Computed values

| Crystal | Case | Functional | Remark | Result |
|---|---|---|---|---|
| non-crystalline Al₂O₃ with 7.2 surface OH groups per square nanometer | AsH3 adsorbed, 1.11 nm² cell | transition-state theory on HSE06-D3(BJ)//r2SCAN+rVV10 | not checked against measurements; one patch of a glass that a learned potential made; the slab has a lower form | k_B T² d ln k_des/dT for molecular desorption at 250 °C 0.36 eV; common logarithm of k_des in s⁻¹ for the molecularly adsorbed species leaving intact at 150 °C 10.7; common logarithm of k_des in s⁻¹ for the molecularly adsorbed species leaving intact at 250 °C 11.5; common logarithm of k_des in s⁻¹ for the molecularly adsorbed species leaving intact at 350 °C 12.1; common logarithm of k_des in s⁻¹ for the molecularly adsorbed species leaving intact at 450 °C 12.4 |
| the gas-phase dissociation CF3CH=CF2 → CF3CHCF + F | parent molecule: 1,1,3,3,3-pentafluoropropene | B2GP-PLYP-D3(BJ)//ωB97X-D3(BJ) | not checked against measurements | bond cleavage energy at 0 K 5.41 eV |